First-principles data

| formula | symmetry | functional | remark | result |
|---|---|---|---|---|
| tetragonal intermetallic Ba2CaMg3Sn4 | #115 | r2SCAN | - | 450 nm reflectance 49 %; 550 nm reflectance 48 %; 633 nm reflectance 45 %; 650 nm reflectance 45 % |
| monoclinic strontium europium ruthenium oxide (Sr2EuRuO6) | #14 | r2SCAN | - | net spin moment 0.00 μ_B/atom |
| Mo3Mn3N | Fd-3m | r2SCAN | - | 4d orbital population per Mo atom (occupied states) 5.1; occupied Mo 4d band center relative to the Fermi level -2.62 eV; 3d orbital population per Mn atom (occupied states) 5.7; occupied Mn 3d band center relative to the Fermi level -2.83 eV; 2p orbital population per N atom (occupied states) 4.0; occupied N 2p band center relative to the Fermi level -6.50 eV |
| monoclinic potassium scandium zirconium telluride (K2Sc2ZrTe6) | #12 | r2SCAN+rVV10 shifted to the HSE06 gap | - | refractive index along c* at a wavelength of 589 nm 3.02; refractive index for 589 nm light polarised parallel to the b-axis 3.68; index of refraction along a at a wavelength of 589 nm 3.72 |
| monoclinic hafnium cobalt telluride (Hf3CoTe) | #11 | r2SCAN | - | Vzz(Co) 2.82 ×10²¹ V/m²; asymmetry parameter η of the Co EFG tensor 0.17; Co NQCC (absolute value) 28.6 MHz; highest Co NQR frequency 6.12 MHz; Vzz(Te) 11.0 ×10²¹ V/m²; asymmetry parameter η of the Te EFG tensor 0.42 |
| monoclinic intermetallic LaMg9Ni3 | #12 | r2SCAN | - | small-sphere absorption in water over the 400–700 nm range 17 μm²/μm³; small-sphere absorption in water over the 700–1350 nm range 5.1 μm²/μm³ |
| tetragonal intermetallic Ir2ZrGa | #139 | r2SCAN | - | free-carrier plasma frequency 5.46 eV; rms electron group velocity at EF 8.81 ×10⁵ m/s; ρλ 14.8 ×10⁻¹⁶ Ω m²; smallest principal plasma frequency 2.43 eV; maximum plasma energy ħω_p 8.82 eV; resistivity scaling figure of merit ρλ for the best axis 5.84 ×10⁻¹⁶ Ω m² |
| tetragonal scandium rhodium germanide (ScRh2Ge) | #139 | r2SCAN | - | 3d orbital population per Sc atom (occupied states) 1.9; occupied Sc 3d band center relative to the Fermi level -3.01 eV; 4d orbital population per Rh atom (occupied states) 8.4; occupied Rh 4d band center relative to the Fermi level -2.98 eV; 4s orbital population per Ge atom (occupied states) 1.4; occupied Ge 4s band center relative to the Fermi level -9.78 eV |
| cubic Ag2TaSbO6 | #225 | HSE06 | - | computed direct band gap 3.85 eV; computed Eg (with SOC) 3.46 eV; computed lowest direct energy gap with spin–orbit effects 3.85 eV |
| monoclinic rubidium potassium gallium bromide (Rb2KGaBr4) | #10 | r2SCAN+rVV10 | - | DOS effective mass md* of the conduction band 0.88 mₑ; effective conduction band density of states (300 K) 2.1e+19 cm⁻³; CB1–CB2 separation 0.79 eV; mh* 4.3 mₑ; effective hole mass for density of states calculations 7.1 mₑ; valence band effective density of states Nv at 300 K 4.7e+20 cm⁻³ |
| Ta5Nb5Mo2 | C2/m | r2SCAN | - | real part of the dielectric function at 633 nm -2.4; imaginary permittivity ε″ at 633 nm 17 |
| triclinic C8H20N14Ni | #2 | r2SCAN+rVV10 | - | elastic stiffness C11 43.1 GPa; elastic stiffness C12 28.7 GPa; elastic stiffness C13 15.4 GPa; elastic stiffness C22 46.7 GPa; elastic stiffness C23 14.6 GPa; elastic stiffness C33 25.6 GPa |
| orthorhombic MgSiAsP | #24 | HSE06 | - | computed direct band gap 1.89 eV; computed Eg (with SOC) 1.87 eV |
| orthorhombic Ba5SiSb2 | #62 | r2SCAN+rVV10 | - | DOS effective mass md* of the conduction band 1.0 mₑ; effective conduction band density of states (300 K) 2.5e+19 cm⁻³; CB1–CB2 separation 0.01 eV; mh* 1.2 mₑ; effective hole mass for density of states calculations 1.9 mₑ; valence band effective density of states Nv at 300 K 6.4e+19 cm⁻³ |
| tetragonal H2S | #142 | r2SCAN+SOC | - | valence-band spin splitting 0.00 meV; linear spin-splitting coefficient for holes 0.00 eV Å; energy separation of the spin-split conduction bands 0.00 meV; CB spin-splitting coefficient α 0.00 eV Å |
| rhombohedral Na4Ac3SbS8 | #166 | r2SCAN+rVV10 | - | 3p orbital population per S atom (occupied states) 4.8; normalized first moment of the occupied S 3p projected density of states about the VBM -1.71 eV |
| BaRh2Ge4S6 | Pbca | r2SCAN shifted to the HSE06 gap | - | long-wavelength limit of the optical refractive index n∞ 3.13; high-frequency dielectric constant 9.83; 589 nm refractive index 3.89; long-wavelength birefringence 0.137; optical birefringence at 589 nm 0.526; direct absorption onset at α = 1 μm⁻¹ 2.06 eV |
| Zr5Ga | P4/mmm | r2SCAN | - | PDOS(EF) of zirconium 4d orbitals per eV per atom of Zr 1.11; PDOS(EF) of gallium 4s orbitals per eV per atom of Ga 0.029; PDOS(EF) of gallium 4p orbitals per eV per atom of Ga 0.30 |
| monoclinic BaTeSe3 | #14 | r2SCAN+rVV10 | - | G 14.9 GPa; modulus of elasticity 38.4 GPa; Poisson coefficient 0.29; D_calc 5.53 g cm⁻³; bulk modulus under hydrostatic loading 30.6 GPa; universal anisotropic index 0.92 |
| CuN4H12I4 | C2/m | r2SCAN+rVV10 | - | elastic stiffness C44 -0.3 GPa; elastic stiffness C55 4.9 GPa; elastic stiffness C66 9.1 GPa; elastic stiffness C15 -0.5 GPa; elastic stiffness C25 -2.6 GPa; elastic stiffness C35 5.5 GPa |
| MnPt3Ga | C2/c | r2SCAN | - | volume 14.9 A^3/atom |
| orthorhombic barium palladium arsenide (Ba2Pd8As) | #38 | r2SCAN | - | L* 78; color coordinate a* -1; CIELAB b* 3; colour coordinate C* (CIELAB) 3 |
| orthorhombic Ba2Fe4AsP3 | #38 | r2SCAN | metallic, and in good metals electrons carry most of the heat | ratio of bulk modulus to shear modulus 1.47; longitudinal wave speed cL 4.65 km/s; sound velocity vT (shear mode) 2.77 km/s; vm 3.07 km/s; Debye characteristic temperature 337 K; minimum lattice contribution to the thermal conductivity 0.77 W m-1 K-1 |
| monoclinic platinum gallium silicide (Pt8GaSi2) | #12 | r2SCAN | - | E_f -0.54 eV per atom |